Computed values

Compound  Theory  Remark  Vibrational thermal conductivity at 300 K [W/(m K)]
amorphous Co59B26Y15  r2SCAN  a learned potential made the glass; this method failed its lab check  0.66
non-crystalline Co₀.₆₂Zr₀.₁₇Fe₀.₁₄Ni₀.₀₇  r2SCAN  a learned potential made the glass; this method failed its lab check  0.85